GaAlAsSb (space group R3m) was studied in PET-OMAD-S (machine-learned potential), where its ΔH$_f$ equals -0.23 eV/atom.
Within DFT (LDA), Cd$_3$SeTe$_2$ (space group P3m1, trigonal) (17% unlike-species pairs, P3m1 ordering) is found to have a ΔH$_f$ of -0.29 eV/atom.